Compound & Symmetry & Case & Theory & Result \\
\hline
clean GaN (10-10) facet & - & neutral Sb atom on N's site, 1.32 nm² cell & r²SCAN+rVV10 & Bader charge of Sb in the top atomic layer -0.39 e; QTAIM charge of the Sb atom in the fourth atomic layer -0.67 e; net Bader charge on the Sb atom in the sixth atomic layer -0.69 e \\
tetragonal ordered Mg0.5Zn0.5Se & #115 & Sb_Se, an ordered alloy & r²SCAN+rVV10 & Q_Bader(Sb), q = +3 0.33 e; Q_Bader(Sb), q = +2 -0.09 e; Q_Bader(Sb), q = 0 -0.90 e; Q_Bader(Sb), q = -1 -1.30 e \\